Simulation summary

formula; system; theory; remark; segregation energy from a substitutional site in bulk CoSi2 (negative if bound) [eV]
molybdenum substituted for silicon at the Σ11 (113)[11̄0] symmetrical tilt grain boundary in fluorite-structured CoSi₂; one Si atom replaced by solute per 0.94 nm² of GB, 1.4 Å from the boundary plane; DFT-r2SCAN; not checked against measurements; 0.16